rev-vdW-DF2 predicts that the Si/Ti-terminated C54-TiSi2(131) surface with one top-plane Si atom replaced by Ru (shortest axis a, longest axis c) has a vertical offset of Ru above the highest atoms of the clean substrate of -0.13 Å, an off-site relaxation distance of ruthenium of 0.32 Å, a nearest Ru–Ti separation of 2.45 Å, a nearest Ru–Si separation of 2.55 Å, a QTAIM charge of Ru of -0.83 e and a maximum displacement of the host atoms of 0.19 Å.